4H-silicon carbide, Cu_Si defect, 4H phase, S = 3/2 center at the Si h site, net charge 0 e, local symmetry close to C_3v by HSE06 → net unpaired spin on all carbon atoms combined 2.15 electrons, net unpaired spin on all copper atoms combined 0.68 electrons, net unpaired spin on all silicon atoms combined 0.17 electrons